Calculated properties

Calculations on the (11$\bar{2}$0) surface plane of Hf$_2$PdNi$_3$Al$_2$ [P3m1] (8.2 Å film) with HSE yield a density of states within about 0.2 eV of the Fermi level of 0.439 states/eV per atom.
With r²SCAN, we obtain for a (0001) film of Mg$_6$Ir$_2$Rh (about 8 Å thick (on the ordered crystal's own axes), with In for the outermost Mg) a density of states within about 0.2 eV of the Fermi level of 0.247 states/eV per atom.
With DFT-LDA, we obtain for the (001) surface plane of Pt$_6$Pd$_5$Ga [Immm] (11.7 Å film) a density of states within about 0.2 eV of the Fermi level of 1.394 states/eV per atom.
Calculations on the (101) surface plane of Y$_5$PtZn$_4$ [P4/mmm] (13.8 Å film) with HSE yield a density of states within about 0.2 eV of the Fermi level of 0.719 states/eV per atom.
With DFT-LDA, we obtain for the (110) surface of Ir3Se2Te4 [C2/m] (15.4 Å film) a density of states within about 0.2 eV of the Fermi level of 0.357 states/eV per atom.
Calculations on Fe3GaAl [R-3m] with r²SCAN yield a density of states within about 0.2 eV of the Fermi level of 0.472 states/eV per atom, a spin polarisation near the Fermi level of -23.93 % and a largest spin moment on one atom of 2.377 μB.
With vdW-DF, we obtain for the (110) surface plane of Ca$_4$LaSe$_5$ [I4/mmm] (8.9 Å film) a density of states within about 0.2 eV of the Fermi level of 0.199 states/eV per atom.
Calculations on a (001) film of NdTe (about 10 Å thick) with GGA-PBEsol (remark: doubtful) yield a density of states within about 0.2 eV of the Fermi level of 3.330 states/eV per atom.
Calculations on TiFeP [P$\bar{6}$2m] with r²SCAN yield a density of states within about 0.2 eV of the Fermi level of 0.672 states/eV per atom.
Calculations on IrGa$_2$ [P$\bar{6}$2m] with GAM yield a density of states within about 0.2 eV of the Fermi level of 0.322 states/eV per atom.
Calculations on Ta$_4$Al$_5$ [I4/mmm] with HSE yield a density of states within about 0.2 eV of the Fermi level of 0.284 states/eV per atom.
With r2SCAN+SOC, we obtain for the (110) surface of Ta3Pt4 [I4/mmm] (11.9 Å film) a density of states within about 0.2 eV of the Fermi level of 0.496 states/eV per atom.
With r²SCAN, we obtain for the (10$\bar{1}$0) surface plane of Sc$_3$Pt$_3$CuGe$_2$ [P$\bar{6}$2m] (11.4 Å film) a density of states within about 0.2 eV of the Fermi level of 0.617 states/eV per atom.
With r²SCAN, we obtain for the (110) surface plane of Co$_2$PtNi$_2$ [I4/mmm] (5.5 Å film) a density of states within about 0.2 eV of the Fermi level of 1.106 states/eV per atom, a spin polarisation near the Fermi level of -69.50 % and a largest spin moment on one atom of 2.104 μB.
Calculations on the (110) surface of Sr3CaZn2 [P4mm] (5.4 Å film) with r2SCAN+SOC yield a density of states within about 0.2 eV of the Fermi level of 1.073 states/eV per atom.
With HSEsol, we obtain for the (110) surface of HfCoNiIn [F-43m] (4.4 Å film) a density of states within about 0.2 eV of the Fermi level of 0.529 states/eV per atom, a spin polarisation near the Fermi level of -35.50 % and a largest spin moment on one atom of 1.564 μB.
With DFT-LDA, we obtain for FePt$_2$ [I4/mmm] a density of states within about 0.2 eV of the Fermi level of 0.819 states/eV per atom, a mean Fermi velocity of 4.652 10⁵ m/s, a spin polarisation near the Fermi level of -15.36 % and a largest spin moment on one atom of 2.921 μB.
Calculations on the (110) surface plane of ZrV$_4$Ru$_5$ [P4/mmm] (6.3 Å film) with GGA-PBEsol yield a density of states within about 0.2 eV of the Fermi level of 1.028 states/eV per atom.
With GGA-PBEsol, we obtain for Y$_2$Pt$_2$In$_3$ [C2/m] a density of states within about 0.2 eV of the Fermi level of 0.690 states/eV per atom.
Calculations on the (10$\bar{1}$0) surface plane of Au$_5$Cu [P$\bar{6}$2m] (12.7 Å film) with r2SCAN-L yield a density of states within about 0.2 eV of the Fermi level of 0.266 states/eV per atom.
Calculations on the (010) surface of MgTiAu4 [Cmmm] (12.9 Å film) with MS-PBEl yield a density of states within about 0.2 eV of the Fermi level of 0.675 states/eV per atom.
With r2SCAN+rVV10, we obtain for the (100) surface plane of Mo$_3$CoNi$_2$Si$_3$ [Imm2] (5.5 Å film) a density of states within about 0.2 eV of the Fermi level of 0.847 states/eV per atom.
With DFT-LDA, we obtain for the (110) surface of MgGa5 [C2/m] (11.0 Å film) (remark: doubtful) a density of states within about 0.2 eV of the Fermi level of 0.371 states/eV per atom.
With r²SCAN, we obtain for the (110) surface of Mg3HfPd4 [P4/mmm] (6.9 Å film) a density of states within about 0.2 eV of the Fermi level of 0.474 states/eV per atom.
With vdW-DF3-opt2, we obtain for the (010) surface plane of Zr$_2$ZnSi [Amm2] (3.8 Å film) a density of states within about 0.2 eV of the Fermi level of 1.026 states/eV per atom.
With HSE, we obtain for the (100) surface plane of LaZn$_3$Si [I4mm] (8.3 Å film) a density of states within about 0.2 eV of the Fermi level of 0.497 states/eV per atom.
Calculations on the (100) surface plane of MgLaRhSi$_2$ [I$\bar{4}$m2] (6.2 Å film) with vdW-DF-cx yield a density of states within about 0.2 eV of the Fermi level of 0.601 states/eV per atom.
Calculations on the (100) surface plane of CaTi$_2$Ga$_4$ [I4/mmm] (6.8 Å film) with GGA-PBEsol yield a density of states within about 0.2 eV of the Fermi level of 0.758 states/eV per atom.
With TM, we obtain for TiNi$_2$Si$_6$ [P$\bar{3}$m1] a density of states within about 0.2 eV of the Fermi level of 0.390 states/eV per atom.
With BLYP, we obtain for a (010) film of Ti$_5$TaCo$_6$ (about 12 Å thick ({110} on the underlying cubic axes), with Ni for the outermost Co) a density of states within about 0.2 eV of the Fermi level of 1.260 states/eV per atom and a spin polarisation near the Fermi level of -0.10 %.
Calculations on the (110) surface plane of V$_9$Mo$_2$ [C2/m] (7.9 Å film) with r2SCAN+SOC yield a density of states within about 0.2 eV of the Fermi level of 1.225 states/eV per atom.
Calculations on the (100) surface plane of Ba$_3$Sr$_2$Ca [Cmmm] (6.6 Å film) with HSE (remark: doubtful) yield a density of states within about 0.2 eV of the Fermi level of 0.941 states/eV per atom.